First-principles data

1. tetragonal Cu$_2$MgO$_4$ (I4$_1$/a, No. 88), N-on-O substitution (N$_{O}$), reservoirs: phases into which the host would decompose: r2SCAN with HSE06 band edges charge-state +1 formation energy (E$_F$ at the VB maximum) 3.31 eV, charge-state 0 formation energy (E$_F$ at the VB maximum) 5.08 eV, charge-state -1 formation energy (E$_F$ at the VB maximum) 7.25 eV
2. tetragonal CaGeO$_3$ (I4$_1$/a, No. 88), Ca on the Ge site (Ca$_{Ge}$), 4b position, fractional coordinates 0, 0.25, 0.62, optimal growth conditions for forming the defect: r2SCAN with HSE06 band edges (remark: further charges may be stable) charge-state -1 formation energy (E$_F$ at the VB maximum) 5.02 eV, charge-state -2 formation energy (E$_F$ at the VB maximum) 6.72 eV
3. Ag2InBS4 (I-4), interstitial H, in the growth that favours it most: r2SCAN with HSE06 band edges charge-state +1 formation energy (E$_F$ at the VB maximum) 0.38 eV, charge-state -1 formation energy (E$_F$ at the VB maximum) 3.10 eV
4. monoclinic Na$_3$Cd$_2$AsO$_6$ (C2/m, No. 12), native As interstitial (As$_{i}$), under the most favorable growth conditions for the defect: r2SCAN with HSE06 band edges charge-state +3 formation energy (E$_F$ at the VB maximum) -3.48 eV, charge-state +1 formation energy (E$_F$ at the VB maximum) 1.07 eV, charge-state 0 formation energy (E$_F$ at the VB maximum) 4.01 eV
5. orthorhombic K$_3$Na$_2$SnP$_3$ (Cmce, No. 64), Na on the K site (Na$_{K}$), 8f site at (0, 0.24, 0.18), most favorable growth conditions for the defect: r2SCAN+rVV10 with HSE06 band edges charge-state +2 formation energy (E$_F$ at the VB maximum) 0.31 eV, charge-state +1 formation energy (E$_F$ at the VB maximum) 0.03 eV, charge-state 0 formation energy (E$_F$ at the VB maximum) 0.14 eV, charge-state -1 formation energy (E$_F$ at the VB maximum) 2.38 eV, charge-state -2 formation energy (E$_F$ at the VB maximum) 4.67 eV
6. monoclinic CaTe$_2$O$_5$ (P2$_1$/c, No. 14), H at an interstitial site (H$_{i}$), under the most favorable growth conditions for the defect: r2SCAN with HSE06 band edges charge-state +1 formation energy (E$_F$ at the VB maximum) -1.71 eV, charge-state 0 formation energy (E$_F$ at the VB maximum) 1.98 eV, charge-state -1 formation energy (E$_F$ at the VB maximum) 4.88 eV
7. beta-GaSe, S-on-Se substitution (S$_{Se}$), under the most favorable growth conditions for the defect: r2SCAN+rVV10 with HSE06 band edges charge-state 0 formation energy (E$_F$ at the VB maximum) 0.05 eV, charge-state -2 formation energy (E$_F$ at the VB maximum) 4.39 eV
8. trigonal BaSr$_2$O$_3$ (P$\bar{3}$m1, No. 164), native O interstitial (O$_{i}$), under the most favorable growth conditions for the defect: r2SCAN with HSE06 band edges (remark: further charges may be stable) charge-state 0 formation energy (E$_F$ at the VB maximum) 1.24 eV, charge-state -1 formation energy (E$_F$ at the VB maximum) 4.33 eV, charge-state -2 formation energy (E$_F$ at the VB maximum) 6.57 eV
9. MgInAlTe4 (I-4), Zn on In's site, in the growth that favours it most: r2SCAN+rVV10 with HSE06 band edges (remark: further charges may be stable) charge-state 0 formation energy (E$_F$ at the VB maximum) 0.90 eV, charge-state -1 formation energy (E$_F$ at the VB maximum) 1.47 eV
10. Rb₂PtCl₆ (rubidium hexachloroplatinate(IV)) (Fm3̄m, cubic), K at the Rb position, in the growth that favours it most: r2SCAN+rVV10 with HSE06 band edges charge-state 0 formation energy (E$_F$ at the VB maximum) 0.13 eV
11. rutile TiO$_2$ (P4$_2$/mnm, No. 136), Al-on-Ti substitution (Al$_{Ti}$), under the most favorable growth conditions for the defect: r2SCAN with HSE06 band edges (remark: further charges may be stable) charge-state -1 formation energy (E$_F$ at the VB maximum) 1.93 eV
12. hexagonal CuAuGa$_2$O$_4$ (P$\bar{6}$m2, No. 187), Cr-on-Cu substitution (Cr$_{Cu}$), under the most favorable growth conditions for the defect: r2SCAN with HSE06 band edges charge-state +1 formation energy (E$_F$ at the VB maximum) 2.98 eV, charge-state 0 formation energy (E$_F$ at the VB maximum) 3.76 eV
13. Ba2ZnMoO6 (Fm-3m), K on Ba's site, in the growth that favours it most: r2SCAN with HSE06 band edges charge-state +1 formation energy (E$_F$ at the VB maximum) 1.43 eV, charge-state 0 formation energy (E$_F$ at the VB maximum) 2.06 eV, charge-state -1 formation energy (E$_F$ at the VB maximum) 2.75 eV
14. Ca3BN3 (P4/mmm), Be on B's site, in the growth that favours it most: r2SCAN with HSE06 band edges charge-state 0 formation energy (E$_F$ at the VB maximum) 0.49 eV, charge-state -1 formation energy (E$_F$ at the VB maximum) 0.54 eV
15. cristobalite-like GeSe$_2$ (I$\bar{4}$2d, No. 122), As-on-Se substitution (As$_{Se}$), under the most favorable growth conditions for the defect: r2SCAN+rVV10 with HSE06 band edges charge-state +1 formation energy (E$_F$ at the VB maximum) 0.61 eV, charge-state 0 formation energy (E$_F$ at the VB maximum) 0.95 eV, charge-state -1 formation energy (E$_F$ at the VB maximum) 2.21 eV
16. trigonal BaPdTeO$_6$ (P312, No. 149), Ba vacancy (V$_{Ba}$), reservoirs: phases into which the host would decompose: r2SCAN with HSE06 band edges charge-state +2 formation energy (E$_F$ at the VB maximum) 4.96 eV, charge-state -1 formation energy (E$_F$ at the VB maximum) 5.96 eV, charge-state -2 formation energy (E$_F$ at the VB maximum) 6.90 eV
17. La2Zn2O5 (Pnma), Mg on La's site, in the growth that favours it most: r2SCAN with HSE06 band edges charge-state 0 formation energy (E$_F$ at the VB maximum) 1.86 eV, charge-state -1 formation energy (E$_F$ at the VB maximum) 1.88 eV
18. tetragonal BaAg$_2$O$_2$ (I4$_1$/amd, No. 141), Eu-on-Ag substitution (Eu$_{Ag}$), reservoirs: phases into which the host would decompose: r2SCAN with HSE06 band edges (remark: further charges may be stable) charge-state +2 formation energy (E$_F$ at the VB maximum) 0.30 eV, charge-state +1 formation energy (E$_F$ at the VB maximum) 1.67 eV, charge-state 0 formation energy (E$_F$ at the VB maximum) 4.59 eV
19. hexagonal LaSeF (P6$_3$/mmc, No. 194), native La interstitial (La$_{i}$), under the most favorable growth conditions for the defect: r2SCAN with HSE06 band edges (remark: further charges may be stable) charge-state +3 formation energy (E$_F$ at the VB maximum) -1.69 eV
20. monoclinic LiHo$_3$Ge$_2$O$_8$F$_2$ (C2/c, No. 15), O vacancy (V$_{O}$), 8f site at (0.23, 0.41, 0.67), most favorable growth conditions for the defect: r2SCAN with HSE06 band edges (remark: further charges may be stable) charge-state +2 formation energy (E$_F$ at the VB maximum) -4.75 eV, charge-state +1 formation energy (E$_F$ at the VB maximum) -1.55 eV, charge-state 0 formation energy (E$_F$ at the VB maximum) 1.00 eV
21. YAM (Y$_4$Al$_2$O$_9$), Al vacancy (V$_{Al}$), 4e position (0.09, 0.68, 0.38), grown under conditions most conducive to this defect: r2SCAN with HSE06 band edges charge-state +3 formation energy (E$_F$ at the VB maximum) 0.96 eV, charge-state +2 formation energy (E$_F$ at the VB maximum) 1.53 eV, charge-state +1 formation energy (E$_F$ at the VB maximum) 2.84 eV, charge-state 0 formation energy (E$_F$ at the VB maximum) 4.55 eV, charge-state -1 formation energy (E$_F$ at the VB maximum) 6.80 eV, charge-state -2 formation energy (E$_F$ at the VB maximum) 9.31 eV
22. tetragonal Be$_4$Te$_3$Se (P$\bar{4}$m2, No. 115), native Be interstitial (Be$_{i}$), under the most favorable growth conditions for the defect: r2SCAN with HSE06 band edges (remark: further charges may be stable) charge-state +2 formation energy (E$_F$ at the VB maximum) 0.90 eV, charge-state +1 formation energy (E$_F$ at the VB maximum) 2.25 eV, charge-state 0 formation energy (E$_F$ at the VB maximum) 4.14 eV
23. tetragonal Rb$_2$K$_2$OI$_2$ (I4/mmm, No. 139), Ho-on-K substitution (Ho$_{K}$), under the most favorable growth conditions for the defect: r2SCAN+rVV10 with HSE06 band edges (remark: further charges may be stable) charge-state +2 formation energy (E$_F$ at the VB maximum) 1.16 eV, charge-state +1 formation energy (E$_F$ at the VB maximum) 2.64 eV, charge-state 0 formation energy (E$_F$ at the VB maximum) 4.85 eV
24. Sr2CuGaO3S (P4/nmm), O on S's site, in the growth that favours it most: r2SCAN with HSE06 band edges charge-state 0 formation energy (E$_F$ at the VB maximum) 1.10 eV, charge-state -1 formation energy (E$_F$ at the VB maximum) 2.74 eV, charge-state -2 formation energy (E$_F$ at the VB maximum) 4.06 eV
25. SrSnO3 (Imma), La on Sr's site, in the growth that favours it most: r2SCAN with HSE06 band edges (remark: further charges may be stable; The perfect crystal gains by a distortion that a defect or a carrier set off in another calculation, so it is probably unstable at 0 K, and these numbers are for the undistorted form) charge-state +1 formation energy (E$_F$ at the VB maximum) -3.07 eV, charge-state 0 formation energy (E$_F$ at the VB maximum) 0.38 eV
26. layered perovskite Ca$_3$Ti$_2$O$_7$, Ca vacancy (V$_{Ca}$), 8b position, fractional coordinates 0.19, 0.24, 0.08, optimal growth conditions for forming the defect: r2SCAN with HSE06 band edges charge-state +4 formation energy (E$_F$ at the VB maximum) 0.00 eV, charge-state +3 formation energy (E$_F$ at the VB maximum) -0.01 eV, charge-state +2 formation energy (E$_F$ at the VB maximum) 0.91 eV, charge-state +1 formation energy (E$_F$ at the VB maximum) 2.03 eV, charge-state -2 formation energy (E$_F$ at the VB maximum) 5.75 eV
27. monoclinic Sr$_3$B$_2$S$_6$ (C2/c, No. 15), Be-on-B substitution (Be$_{B}$), under the most favorable growth conditions for the defect: r2SCAN with HSE06 band edges charge-state +1 formation energy (E$_F$ at the VB maximum) 0.62 eV, charge-state 0 formation energy (E$_F$ at the VB maximum) 1.22 eV, charge-state -1 formation energy (E$_F$ at the VB maximum) 2.11 eV
28. Ba2CaBi2 (Cmc21), Li on Ca's site, in the growth that favours it most: r2SCAN+rVV10 with HSE06 band edges charge-state 0 formation energy (E$_F$ at the VB maximum) 1.24 eV, charge-state -1 formation energy (E$_F$ at the VB maximum) 1.29 eV
29. tetragonal AgCd$_2$AlO$_4$ (I$\bar{4}$2m, No. 121), Mg-on-Al substitution (Mg$_{Al}$), reservoirs: phases into which the host would decompose: r2SCAN with HSE06 band edges (remark: further charges may be stable) charge-state 0 formation energy (E$_F$ at the VB maximum) 1.95 eV, charge-state -1 formation energy (E$_F$ at the VB maximum) 2.90 eV
30. Al2CS (P-4m2), N on S's site, in the growth that favours it most: r2SCAN with HSE06 band edges (remark: further charges may be stable) charge-state 0 formation energy (E$_F$ at the VB maximum) 2.77 eV, charge-state -1 formation energy (E$_F$ at the VB maximum) 3.13 eV
31. trigonal BaGaSnH (P3m1, No. 156), Cr-on-Ga substitution (Cr$_{Ga}$), reservoirs: phases into which the host would decompose: r2SCAN with HSE06 band edges charge-state 0 formation energy (E$_F$ at the VB maximum) 1.47 eV, charge-state -1 formation energy (E$_F$ at the VB maximum) 1.51 eV, charge-state -2 formation energy (E$_F$ at the VB maximum) 2.27 eV
32. Ba6Te3SeS2 (C2/m), Ba vacancy, site 8j at 0.25 0.33 0.73, in the growth that favours it most: r2SCAN+rVV10 with HSE06 band edges charge-state +4 formation energy (E$_F$ at the VB maximum) 1.59 eV, charge-state +3 formation energy (E$_F$ at the VB maximum) 1.44 eV, charge-state +2 formation energy (E$_F$ at the VB maximum) 1.17 eV, charge-state +1 formation energy (E$_F$ at the VB maximum) 1.95 eV, charge-state 0 formation energy (E$_F$ at the VB maximum) 2.40 eV, charge-state -1 formation energy (E$_F$ at the VB maximum) 2.81 eV